First-principles data

Calculations on Mg2Sn2HgTe5 (P1) (on the lattice of Cd2Sn2HgTe5) with HSE yield a theoretical energy band gap of 0.00 eV.